Calculated properties

Compound & Symmetry & Case & Functional & Remark & Result \\
\hline
In interstitial in a-Si₂N₂O & - & +2 charge state, Fermi level at the middle of the gap, averaged over supercells using the most stable site in each & PBEsol on r²SCAN geometries & not checked against measurements; a learned potential made the glass; the guest binds to a flaw of the glass in some cells; this method may prefer other sites & solution energy with bulk indium as the reference state 2.98 eV; solution energy relative to an isolated In atom 0.26 eV \\
AlN & P63mc & ordered alloy with In on 1 of 8 Al sites, wurtzite structure, neutral Al7InN8 cell of symmetry P3m1, in shear on (10-10) along [-12-10], other stresses relaxed & r2SCAN meta-GGA & - & strain along the plane normal under 1.4% shear 0.0 %; strain along the plane normal under 3.5% shear 0.1 %; strain along the plane normal under 7% shear 0.4 %; strain along the plane normal under 10.5% shear 0.9 %; strain along the plane normal under 14% shear 1.5 %; strain along the plane normal under 17.5% shear 2.1 % \\
tetragonal rutile stannic oxide & - & silicon replacing tin (Si_{Sn}) & HSE06 hybrid DFT & - & q_min (lowest stable charge state) 0.00 e \\
hydroxylated bixbyite In₂O₃(111) surface with 3.4 bridging OH/nm² & - & band of the O-H stretch of OH bonded to two In (one mode per cell) at the reacting site before the step O-H* + HfCl4 → O-HfCl3* + HCl, supercell cross-section 1.8 nm² & r²SCAN+rVV10 & such values missed their lab check in r2SCAN+rVV10 & wave number (harmonic) 3801 1/cm; anharmonicity-corrected wavenumber (Morse model) 3614 1/cm; ω_harm (D in place of H) 2768 1/cm \\
O₃ adsorbed on the clean Cu(111) surface & - & coverage 1.14 × 10¹⁴ cm⁻², molecular state & r²SCAN+rVV10 & at best metastable, as a reacted form is lower in r2SCAN+rVV10 & shortest adsorbate–surface O–Cu distance 1.94 angstrom; maximum change in O–O bond length upon adsorption 0.176 angstrom \\
bare (001)-oriented monoclinic HfO₂ surface & - & ordered monolayer of the sulfonic acid C18H38O3S (R-SO3H → RSO3* + H*, R = octadecyl, H* on a surface anion), molecular coverage 3.79 nm⁻², 1 per periodic cell & optB88-vdW on rev-vdW-DF2 geometries & not checked against measurements & ΔE_rxn per molecule (vs uncoated surface + gas, negative if favourable) -5.09 eV \\
amorphous Ga-Zn-O with Ga:Zn = 1:2 & - & Zn atom (neighbours O at 1.88, 1.95, 2.03 and 2.07 Å; H at 1.92 Å; nearest metal Zn at 2.81 Å; 1.92 Å from the defect) at interstitial H (charge 0; as H on metal; nearest metals Zn at 1.7 Å, Zn at 1.9 Å, Zn at 2.9 Å, Zn at 3.0 Å and Ga at 3.1 Å) & r2SCAN meta-GGA & a learned potential made the glass; this form is never the stable one in HSE06 & s-projected atomic spin population (PAW sphere) -0.007 electrons; p-electron spin moment of the atom within its PAW sphere 0.000 electrons; d spin density integrated over the atom's PAW sphere 0.054 electrons \\
Zn-doped wurtzite Al₀.₇₅Sc₀.₂₅N with 12.5% cation substitution and compensating N vacancies on 4.17% of N sites & - & zero external stress, single Al₃₀Sc₁₂Zn₆N₄₆ SQS cell, lowest-lying free (unconstrained) switching path found, 48-f.u. cell & DFT (PBEsol) & not checked against measurements & transition-state energy for polarization switching, relative to the initial polar state 51.2 meV per formula unit \\
gallium antimonide (GaSb) & - & magnesium in an interstitial position (Mgᵢ), atoms exchanged with reservoirs of the pure elements & rev-vdW-DF2 with HSE06 band edges & an unsure finite-size correction; a lower state may be missing; not checked against measurements & formation energy for EF in the middle of the band gap 1.14 eV; lowest-formation-energy charge state at midgap 2 e \\
F transfer from adsorbed SiClF₂ to the Mo/Si-terminated tetragonal MoSi₂(110) surface to give SiClF* and F* & - & - & harmonic transition-state theory on r²SCAN+rVV10//rev-vdW-DF2 & the same calculation in rev-vdW-DF2 missed its lab check on barriers & log₁₀ of the forward rate constant kf (s⁻¹) at 200 °C 3.3; log₁₀ of the forward rate constant kf (s⁻¹) at 300 °C 5.0; log₁₀ of the forward rate constant kf (s⁻¹) at 400 °C 6.1; base-10 logarithm of the per-site reverse rate constant in s⁻¹ at 300 °C and unit coverages 11.6 \\
clean Ru(0001) vs. amorphous HfO₂ with 6.7 OH/nm² & - & initial uptake of tricarbonyl(trimethylenemethane)ruthenium after the inhibitor (dimethylamino)trimethylsilane (100 Pa; a layer with a one-molecule gap in each cell wherever it stays), 10 Pa precursor partial pressure & transition-state theory on rev-vdW-DF2//r²SCAN+rVV10 (no better than guessing on published processes) & this method missed its lab check on sticking probabilities; first steps on ideal surfaces, not a film's selectivity; one patch of a glass that a learned potential made; this approach missed its lab check on selectivity; uptake on HfO2 is rough; uptake on Ru(0001) may be too high & log10 of the uptake rate ratio of Ru(0001) to HfO₂ at 150 °C 21.5; log10 of the uptake rate ratio of Ru(0001) to HfO₂ at 250 °C 18.3 \\
clean Co(0001) vs. amorphous SiO₂ with 4.1 OH/nm² & - & initial uptake of tricarbonyl(trimethylenemethane)ruthenium after the inhibitor (dimethylamino)trimethylsilane (100 Pa; a layer with a one-molecule gap in each cell wherever it stays), 10 Pa precursor partial pressure & transition-state theory on optB88-vdW//r²SCAN+rVV10 (no better than guessing on published processes) & r2SCAN+rVV10 missed its lab check on sticking probabilities; first steps on ideal surfaces, not a film's selectivity; one patch of a glass that a learned potential made; the limits are for a further step that takes 1 s or no time; the reference surface relaxed to a lower form; the slab has a lower form; this approach missed its lab check on selectivity; uptake on Co(0001) may be too high; uptake on SiO2 is rough & lower bound on log10(r_uptake on Co(0001) / r_uptake on SiO₂) at 250 °C 13.7; upper limit of log10(R_Co(0001)/R_SiO₂) for uptake at 250 °C 15.8 \\
amorphous In-Ga-Zn oxide (In:Ga:Zn = 3:1:2) & - & O atom (bonded to 2 In, 1 Ga and 1 Zn; 3.26 Å from the defect) at an O vacancy holding one H (charge +1; as H on metal; the missing O was bonded to 4 In; nearest metals In at 2.1 Å, In at 2.3 Å, In at 2.3 Å, In at 2.5 Å and Ga at 3.5 Å) & HSE06 on r²SCAN geometries & such values missed their lab check; a learned potential made the glass & nuclear quadrupole coupling constant C_Q of ¹⁷O 3.07 MHz \\
post-reaction complex of the ligand exchange MoOCl₄ + Al(C₂H₅)₃ → MoO(C₂H₅)Cl₃ + Al(C₂H₅)₂Cl in the gas phase & - & in the singlet electronic state & ωB97X-D3(BJ) & - & Mo–Cl distance (bond broken in the reaction) 2.67 angstrom; Mo-Cl MBO (bond broken on reaction) 0.51; Al–C distance (bond broken in the reaction) 3.49 angstrom; Al-C MBO (bond broken on reaction) 0.00; Mo–C separation for the bond created by the reaction 2.10 angstrom; Mo–C Mayer BO (bond made in the reaction) 1.08 \\
rhodium metal (Rh) & Fm3̄m & vacancy-assisted nickel migration, replacing rhodium, with a rhodium-site vacancy as its partner & PBEsol on r²SCAN geometries & the same calculation in r2SCAN missed its lab check on differences between solutes & activation energy for diffusion including vacancy formation, thermal equilibrium vacancies 3.92 eV; activation energy of diffusion at a fixed vacancy concentration 1.75 eV \\
P–Ga pair (neutral atoms, isolated) & - & lowest potential curve found, separated-atom asymptote set to zero & scalar-relativistic ωB97M-V & not checked against measurements & interaction potential at an internuclear distance of 0.2 Å 8829.0 eV; interaction potential at an internuclear distance of 0.25 Å 5520.5 eV; interaction potential at an internuclear distance of 0.3 Å 3590.4 eV; interaction potential at an internuclear distance of 0.35 Å 2414.1 eV; interaction potential at an internuclear distance of 0.4 Å 1687.3 eV; interaction potential at an internuclear distance of 0.45 Å 1223.2 eV \\